Q: What does PBEsol ΔSCF on r2SCAN+rVV10 geometries give for a surface Zr atom (bonded to 6 O; 1.4 Å below the adsorbate-free surface's top heavy atom) beside intact adsorbed SiMe3(NMe2) on (1̄11)-oriented monoclinic ZrO₂ after surface hydroxylation (4.5 × 10¹⁴ OH/cm² in bridging sites) (adsorbed at an areal density of 0.75/nm²) (remark: its lab check passed, but had no case like this; its calibration, in a metal, may not carry over; a bond of the surface opens; less sure for a transition metal in a compound)?
A: The binding energy Eb of the zirconium 3d5/2 level with respect to the vacuum level of the surface without adsorbates (calibrated to one measured line) is 186.05 eV.